First-principles data

r2SCAN meta-GGA predicts that a Zn atom (bonded to 4 O; 3.76 Å from the defect) at an O vacancy holding one H (charge -1; as H on metal; the missing O was bonded to 2 In, 1 Ga and 1 Zn; nearest metals Zn at 1.8 Å, In at 1.8 Å, Ga at 1.9 Å, In at 2.7 Å and Ga at 3.3 Å) in a-InGaZnO₄ model prepared by cooling at 270 K/ps (remark: such values missed their lab check; a learned potential made the glass; it may ionize in a larger cell; metals trap two of the electrons, and in HSE06 such forms are almost never as stable as charge +1; includes a lasting rearrangement of the glass) has a ⁶⁷Zn quadrupolar coupling constant C_Q of 25.2 MHz and an electric-field-gradient (EFG) asymmetry η of 0.55.